First-principles data

[r²SCAN+U] BaSr7CoFe7O24 [R3m]: field gradient Vzz (Ba) = -0.12 ×10²¹ V/m², field gradient's asymmetry (Ba) = 0.00, quadrupole coupling size (Ba) = 0.704 MHz, highest NQR line (Ba) = 0.352 MHz, field gradient Vzz (Co) = -19.1 ×10²¹ V/m², field gradient's asymmetry (Co) = 0.00
[r2SCAN] Sr2ScNbO6 [C2/m]: field gradient Vzz (Sr) = -3.59 ×10²¹ V/m², field gradient's asymmetry (Sr) = 0.48, quadrupole coupling size (Sr) = 26.5 MHz, highest NQR line (Sr) = 4.34 MHz, field gradient Vzz (Sc) = -0.55 ×10²¹ V/m², field gradient's asymmetry (Sc) = 0.67